First-principles data

## P4/mmm NbRu(101) on F-43m YNiSb(110), fit 2
r2SCAN+rVV10 results
remark: this method failed a lab check: work of separation
work of separation: 2.77 J/m²

## tetragonal PbTiO3(100)/trigonal CaZn2As2(10-11)
r2SCAN+rVV10 with HSE06 band edges results
valence offset (film less substrate): -2.63 eV
conduction offset (film less substrate): -0.989 eV

## cubic GaAs(110)/cubic Ca3BiN(110)
r2SCAN+rVV10 with HSE06 band edges results
valence offset (film less substrate): -1.41 eV
conduction offset (film less substrate): -0.811 eV

## tetragonal NdOBr(001)/cubic ErAuSn(100)
r2SCAN+rVV10 with HSE06 band edges results
remark: 4f levels left out
valence offset (film less substrate): -4.39 eV
conduction offset (film less substrate): 1.08 eV

## ε-Cu15Si4(100) deposited on tetragonal MoO2(001)
r2SCAN+rVV10 results
work of separation: 1.98 J/m²
shortest distance across: 1.67 Å
contact potential: 0.375 eV

## interface between Tl3Pt and a-SiO2
r2SCAN with HSE06 band edges results
remark: a learned potential made the glass; doubtful
hole barrier: 5.50 eV

## I4/mmm CsAuCl3(112) on R-3m Sb2Te2Se(0001)
r2SCAN+rVV10 results
work of separation: 0.201 J/m²
shortest distance across: 3.26 Å
interface dipole: 0.875 eV

## LiNbO3(11−20) (lithium niobate type) with a Mo(110) overlayer
r2SCAN+rVV10 results
remark: this method failed a lab check: a work of adhesion's change between two substrates
work of separation: 2.19 J/m²
work of adhesion (at most twice the metal's surface energy): 2.19 J/m²
contact angle: 111 degrees

## ZrSi2-type HfGe2(010) deposited on cubic Cu3Au(100)
r2SCAN+rVV10 results
work of separation: 3.44 J/m²
shortest distance across: 2.56 Å
contact potential: -0.742 eV

## trigonal GaPO4(10-12) deposited on rhombohedral BaGeF6(01-12)
r2SCAN+rVV10 results
work of separation: 1.20 J/m²
shortest distance across: 1.79 Å
interface dipole: 1.21 eV

## orthorhombic NiGe(001) deposited on tetragonal Cu2CdSnS4(001)
r2SCAN+rVV10 results
shortest distance across: 2.23 Å
interface dipole: -0.155 eV

## tetragonal InGaP2(112) [zincblende (110)]/orthorhombic LaInO3(100)
r2SCAN+rVV10 with HSE06 band edges results
valence offset (film less substrate): 2.46 eV
conduction offset (film less substrate): -0.106 eV